Calculated properties

crystal	case	functional	remark	result
surface site with coordination number 5 on α-AlF3(01-12)	ligand transfer F* + AlCl(CH3)2 → Cl* + AlF(CH3)2, which hands Cl to a top Al atom (originally bonded to 5 F; already with 2 Cl in place of as many F), 1.92 nm² surface cell	ωB97M-V//r2SCAN+rVV10	not checked against measurements; other bonds change too; the ligand ends on another atom	E_rxn, isolated reactants to isolated products 0.54 eV; product desorption energy 1.52 eV
CH2CHCH2* + O* → CH2CHCH* + OH* step on the (100) surface of Ir	-	optB88-vdW//rev-vdW-DF2	not checked against measurements	reaction energy relative to isolated adsorbed species, without coadsorbate interactions -0.27 eV
amorphous SiO2 with a surface OH density of 4.1 nm⁻²	reaction O-H* + O-B(OiPr)2* → (O)2B(OiPr)* + iPrOH (later ligand exchange; following O-H* + B(OiPr)3 → O-B(OiPr)2* + iPrOH; the grafted B is bonded to one O of the surface), 1.45 nm² supercell	HSE06-D3(BJ)//r2SCAN+rVV10 with a ωB97M-V cluster correction	not checked against measurements; one patch of a glass that a learned potential made	energy of the separated products relative to the initial state 1.07 eV; reaction energy with the products still adsorbed 0.63 eV; desorption energy of the gas-phase product 0.43 eV
the reaction Si3H8* → SiH3SiH2* + SiH3* on Ni/Si-terminated NiSi(111) precovered with 2.6 PF3 per nm²	1.16 nm² cell	optB88-vdW//rev-vdW-DF2	not checked against measurements; an adsorbed state may be short-lived	reaction energy relative to isolated adsorbed species, without coadsorbate interactions -1.31 eV
reaction N2H4* → 2 NH2* on Ru(10-15) precovered with 1.2 chd per nm²	1.69 nm² cell, chd: 1,3-cyclohexadiene	rev-vdW-DF2	not checked against measurements	reaction energy relative to isolated adsorbed species, without coadsorbate interactions -2.50 eV
the reaction Ru(CH3CH(CH2)CH3)F4* → Ru(CH3C(CH2)CH3)F4* + H* on Al/Ru-terminated RuAl(110)	-	RPBE//rev-vdW-DF2	this method puts whole depositions too far uphill	reaction energy relative to isolated adsorbed species, without coadsorbate interactions -0.42 eV
amorphous Hf2Si2O5N2	reaction Si-N + HBr → Si-Br + H-N of one molecule with one Si-N bond, mean over 3 typical bonds	rev-vdW-DF2 on r2SCAN+rVV10 geometries	the same calculation in r2SCAN+rVV10 missed its lab check on reaction energies; a learned potential made the glass; the search is unsure in glasses with a metal; many such bonds gave no path; at some sites the attacked bond doesn't fully break	overall reaction energy from the free gas molecule and guest-free glass to the product (negative if downhill) 0.65 eV
the reaction NH3* → NH2* + H* on Rh(111) precovered with 3.0 PF3 per nm²	1.01 nm² cell	optB88-vdW//rev-vdW-DF2	not checked against measurements	reaction energy relative to isolated adsorbed species, without coadsorbate interactions 0.28 eV
the reaction AlH3Br* → AlH3* + Br* on Al-terminated D023-ZrAl3(110)	-	RPBE//rev-vdW-DF2	this method puts whole depositions too far uphill	reaction energy relative to isolated adsorbed species, without coadsorbate interactions -0.38 eV
the reaction NH3* → NH2* + H* on Mo(110) precovered with 3.6 PF3 per nm²	1.12 nm² cell	r2SCAN+rVV10//rev-vdW-DF2	not checked against measurements	reaction energy relative to isolated adsorbed species, without coadsorbate interactions -0.60 eV
the reaction SiH3SiH2SiH2* → SiH2SiH2* + SiH3* on Co/Si-terminated CoSi2(110)	-	r2SCAN+rVV10//rev-vdW-DF2	not checked against measurements; a bond is so stretched that an adsorbate may be little more than its pieces	reaction energy relative to isolated adsorbed species, without coadsorbate interactions -1.08 eV
(10-10) surface of fluorinated wurtzite-type ZnO, 11.9 F atoms/nm²	ligand transfer F* + Zn(C2H5)2 → C2H5* + ZnF(C2H5), which hands C2H5 to a top Zn atom (originally bonded to 4 F and 1 O), 1.34 nm² surface cell	r2SCAN+rVV10	not checked against measurements; other bonds change too; the surface is metastable, as it has a lower form	ΔE_rxn from the most strongly bound state found to the separated products 1.86 eV
the reaction CH2CHCCH* → CHCHCCH* + H* on Al-terminated NiAl(100)	-	rev-vdW-DF2	not checked against measurements	reaction energy relative to isolated adsorbed species, without coadsorbate interactions 0.05 eV
the reaction Hf(HN(CH3)2)(N(CH3)2)Cp(NH)* → Hf(N(CH3)2)Cp(NH)* + HN(CH3)2* on Hf/N-terminated HfN(100)	-	rev-vdW-DF2	this method puts whole depositions too far uphill	reaction energy relative to isolated adsorbed species, without coadsorbate interactions -1.20 eV
borophosphosilicate glass with a 3:2:14 molar ratio of boron to phosphorus to silicon (model composition Si28B6P4O75)	reaction B-O + HBr → B-Br + H-O of one molecule with one B-O bond, at one 1.37 Å bond of the attacked BO3 unit, selected for low transition-state energy, the leaving O bridging 1 B and 1 Si at an angle of 118°	r2SCAN+rVV10	this method missed its lab check on reaction energies; the glass is a bond-switching model; the attacked bond doesn't fully break	overall reaction energy from the free gas molecule and guest-free glass to the product (negative if downhill) 0.43 eV
SiH3CH3(ads) → SiH2CH3(ads) + H(ads) on WSi2(112) (tetragonal, Si termination, W precoverage 18.5 nm⁻²)	surface cell area 1.24 nm²	r2SCAN+rVV10//rev-vdW-DF2	not checked against measurements; an adsorbed state may be short-lived; it may split as it lands; the layer is metastable	reaction energy relative to isolated adsorbed species, without coadsorbate interactions -1.39 eV
surface step AlH3* + NiCl2* → AlH3Cl* + NiCl* on the aluminum-terminated (10-11) face of Ni2Al3	-	r2SCAN+rVV10//rev-vdW-DF2	this method puts whole depositions too far uphill	reaction energy relative to isolated adsorbed species, without coadsorbate interactions -0.05 eV
(-111) surface of monoclinic HfO2, hydroxylated with 2.3 terminal and 2.3 bridging OH per nm²	reaction O-H* + O-Mg(OH)* → (O)2Mg* + H2O (condensation; following O-H* + MgCp2 → O-Mg(C5H5)* + CpH and then O-Mg(C5H5)* + H2O → O-Mg(OH)* + CpH; the grafted Mg is bonded to two O and one OH of the surface), 1.31 nm² supercell	RPBE//r2SCAN+rVV10	not checked against measurements	energy of the separated products relative to the initial state 1.91 eV; reaction energy with the products still adsorbed 0.99 eV; desorption energy of the gas-phase product 0.92 eV
the reaction Al(CH3)3I* + Cu* → Al(CH3)2I* + Cu(CH3)* on Al/Cu-terminated η2-CuAl(001) (axes b < c < a)	-	r2SCAN+rVV10//rev-vdW-DF2	this method puts whole depositions too far uphill	reaction energy relative to isolated adsorbed species, without coadsorbate interactions -1.07 eV
the reaction SiBr2I2* → SiBr2I* + I* on Si-terminated TiSi(210) (axes b < c < a)	-	RPBE//rev-vdW-DF2	not checked against measurements; an adsorbate has partly split	reaction energy relative to isolated adsorbed species, without coadsorbate interactions -0.83 eV
step in which adsorbed cyclo[CH(SiI3)CHCHCHCH] gives up I to the Si/Ti-terminated TiSi2(131) surface of the C54 phase (axes a < b < c), leaving cyclo[CH(SiI2)CHCHCHCH]*	-	optB88-vdW//rev-vdW-DF2	not checked against measurements	reaction energy relative to isolated adsorbed species, without coadsorbate interactions -2.10 eV
F-covered Ta(110) (7.3 F atoms per nm² on the terrace)	etch step *TaF3 + *F → TaF4(g) (the Ta is an adatom, and takes F from the terrace), 1.23 nm² surface cell	rev-vdW-DF2//r2SCAN+rVV10	not checked against measurements; its electronic state is in doubt	surface reaction energy before product desorption -0.12 eV; E(adsorbed product, lowest form found) − E(reactant state) -0.86 eV
F-transfer step from adsorbed CF2 to the Pt(111) surface, CF2* → CF* + F*	-	RPBE//rev-vdW-DF2	not checked against measurements	reaction energy relative to isolated adsorbed species, without coadsorbate interactions 0.04 eV
Si4O5N2 in the amorphous state	reaction Si-O + HCl → Si-Cl + H-O of one molecule with one Si-O bond, attack at the Si of one SiO2N2 unit, 1.61 Å bond taken as typical, leaving O shared by 2 Si with a bridging angle of 167°	r2SCAN on r2SCAN+rVV10 geometries	the same calculation in r2SCAN+rVV10 missed its lab check on reaction energies; a learned potential made the glass	overall reaction energy from the free gas molecule and guest-free glass to the product (negative if downhill) 1.47 eV
amorphous Si2N2O with surface concentrations [NH2] = 1.7 nm⁻², [OH] = 3.4 nm⁻² and [NH] = 3.4 nm⁻²	etch step (*O)SiF3 + H2O(g) → *OH + SiF3(OH)(g) (H2O breaking the last Si-O back bond; once the site has reacted with 2 HF; the site also has a dative bond to *NH2), Si site (starting bonds F 1.64, F 1.64, F 1.67, N 1.74, O 1.77 Å) whose 1.77 Å bond is broken, cell area 1.18 nm²	HSE06-D3(BJ)//r2SCAN+rVV10	not checked against measurements; its edge-sharing tetrahedra may be unusually reactive; one patch of a glass that a learned potential made; one site of one small amorphous model; other bonds change too; the reference surface relaxed to a lower form; the surface is metastable, as it has a lower form	E(separated products) − E(separated reactants) 0.15 eV; relative energy of the adsorbed product state (separated reactants = 0) -0.58 eV; desorption energy of the gas-phase product 0.72 eV
stepped Si(001)-(2×1) (rebonded SB steps, otherwise clean)	reaction Br* + H* → HBr(g) (recombinative desorption) at the two atoms of the upper terrace's last dimer (Si-Br and Ge-H), 4.73 nm² surface cell	HSE06-D3(BJ)//r2SCAN+rVV10	not checked against measurements; a structure isn't fully relaxed; other bonds change too; the steps were kept buckled, though a level form with spins is lower in some methods	E_rxn to fully separated products 2.48 eV; desorption energy of the gaseous product 0.11 eV
amorphous Ta2O5 with 4.7 OH per nm²	reaction O-Zr(NMe2)3* + H2O → O-Zr(NMe2)2(OH)* + HNMe2 (co-reactant's ligand exchange; following O-H* + Zr(NMe2)4 → O-Zr(NMe2)3* + HNMe2; the grafted Zr is bonded to two O and one OH of the surface), 1.27 nm² cell	r2SCAN+rVV10	not checked against measurements; one patch of a glass that a learned potential made; other bonds change too; the reference surface relaxed to a lower form; the starting fragment isn't quite the equation's	energy of reaction between isolated reactants and isolated products -0.92 eV; energy change from separated reactants to products still adsorbed on the surface -1.80 eV; desorption energy of the gaseous product 0.88 eV
H2O* + I* -> HI* + OH* on Al/Cu-terminated θ CuAl2 (101)	-	r2SCAN+rVV10//rev-vdW-DF2	not checked against measurements	reaction energy relative to isolated adsorbed species, without coadsorbate interactions 0.93 eV
clean alpha-Al2O3 (0001)	reaction SiCl3* → SiCl2* + Cl* (further dissociation; following Si2Cl6 → SiCl3* + SiCl3*; the grafted Si is bonded to one O of the surface; SiCl3 = trichlorosilyl), 1.37 nm² surface cell	ωB97M-V//r2SCAN+rVV10	not checked against measurements; the initial surface has a lower form	reaction energy -1.94 eV
La2Si2O7 in the amorphous state	reaction Si-O + HF → Si-F + H-O of one molecule with one Si-O bond, local geometry of one site picked for a low-energy final state: 1.64 Å bond from the attacked Si (4 O ligands) to the leaving O (bound to 1 Si and 2 La, angles to the bond 96° and 108°)	r2SCAN+rVV10	this method missed its lab check on reaction energies; a learned potential made the glass; other bonds change too; the search is unsure in glasses with a metal	overall reaction energy from the free gas molecule and guest-free glass to the product (negative if downhill) -1.39 eV
fluorinated beta-Ga2O3(010), 11.6 F/nm²	ligand transfer F* + CCl4 → Cl* + CFCl3, which hands Cl to a top Ga atom (originally bonded to 3 F and 2 O), 1.37 nm² surface cell	RPBE//r2SCAN+rVV10	not checked against measurements; the ligand ends on another atom; the surface is metastable, as it has a lower form	ΔE_rxn from the most strongly bound state found to the separated products -0.53 eV